First-principles data

According to r²SCAN+rVV10, a free-standing (010) film of 6 cation layers cut from antipolar orthorhombic (Pbca) HfO2 (indexed on a 10.0 × 5.2 × 5.0 Å cell, with 2 × (O replaced by 2 F) on each face per 50 Å² cell) (remark: not checked against measurements) has a deviation of the cation interplanar spacing d_1,2 from its bulk value (planes indexed from the surface, averaged over the two film surfaces) of -1.1 %, a deviation of the cation interplanar spacing d_2,3 from its bulk value (planes indexed from the surface, averaged over the two film surfaces) of 0.3 % and a deviation of the cation interplanar spacing d_3,4 from its bulk value (planes indexed from the surface, averaged over the two film surfaces) of -0.2 %.